Simulation summary

[LAK on r²SCAN geometries] amorphous InGaZnO4 generated with a cooling rate of 3 K/ps, O atom (bonded to 3 In; 3.00 Å from the defect) at interstitial H (charge +1; as a hydroxyl; nearest metals Zn at 2.4 Å, Zn at 2.5 Å, In at 2.6 Å, Ga at 2.9 Å and In at 3.0 Å) (remark: such values missed their lab check; a learned potential made the glass; includes a lasting rearrangement of the glass; the sign means little, as η is near 1): quadrupole coupling C_Q of ¹⁷O = 3.05 MHz